Simulation summary

An inhibitor layer of phenylphosphonic acid (bound by PhPO3H2 → PC6H6O3* + ½ H2) on pristine Cu(111) (1.48 nm² supercell, coverage of 0.7 molecules/nm²) was studied in r2SCAN+rVV10, where its electron work function equals 4.34 eV.
A substrate-free layer, 1.1 nm thick, parallel to the (111) plane of rhodium (Rh) [Fm-3m] (5 monolayers) was studied in r2SCAN (remark: this method missed its lab check on elements' work functions; magnetic here, unlike the bulk, perhaps spuriously), where its work function Φ equals 5.18 eV.
A substrate-free layer, 1.28 nm thick, parallel to the (0001) plane of tungsten carbide (WC) [P-6m2] (9-layer slab, W-terminated on both sides) was studied in r2SCAN (remark: this method missed its lab check on elements' work functions), where its work function Φ equals 5.12 eV.
the (0001) surface of ruthenium with a quarter monolayer of oxygen in a (2×2) array of hcp hollows, following uptake of 4.0 fluorine atoms per square nanometer (surface unit cell of 1.01 nm²) was studied in rev-vdW-DF2//r2SCAN+rVV10 (remark: r2SCAN+rVV10 missed its lab check on level shifts), where its WF equals 6.82 eV and its Δφ vs. the unmodified surface equals 1.37 eV.
Within rev-vdW-DF2, adsorbed CO on the Al-terminated (001) surface of θ-CuAl2 (1.46 nm² surface supercell) (remark: the surface itself rearranges; at best metastable in rev-vdW-DF2; lies above a mixture of thinner and denser layers in rev-vdW-DF2) is found to have an eΦ at an adsorbate coverage of 8.2 per nm² of 4.26 eV and an eΦ at an adsorbate coverage of 13.7 per nm² of 5.04 eV.
Within rev-vdW-DF2, adsorbed layer of F atoms on Co/Si-terminated CoSi(100) (1.17 nm² surface supercell) (remark: the surface itself rearranges; at best metastable in rev-vdW-DF2) is found to have an eΦ at an adsorbate coverage of 7.7 per nm² of 6.50 eV and a layer-averaged Bader charge of the adsorbates at a surface density of 7.7 nm⁻² of -0.83 e.
Within rev-vdW-DF2, adsorbed layer of H atoms on Al/Co-terminated CoAl(110) (0.91 nm² surface supercell) is found to have an eΦ at an adsorbate coverage of 8.8 per nm² of 4.77 eV, a layer-averaged Bader charge of the adsorbates at a surface density of 8.8 nm⁻² of -0.42 e, an eΦ at an adsorbate coverage of 13.2 per nm² of 4.58 eV, a layer-averaged Bader charge of the adsorbates at a surface density of 13.2 nm⁻² of -0.43 e, an eΦ at an adsorbate coverage of 15.4 per nm² of 4.48 eV and a layer-averaged Bader charge of the adsorbates at a surface density of 15.4 nm⁻² of -0.42 e.
Within r2SCAN+rVV10, Al on Ir(111) in pseudomorphic registry (3 atomic layers thick) is found to have a WF of 4.07 eV, a shortest interfacial bond length to substrate Ir of 2.55 Å, a first-layer Bader charge per atom of 1.37 e and a layer-resolved Hirshfeld spin moment per atom of the top layer, absolute value of 0.00 Bohr magnetons.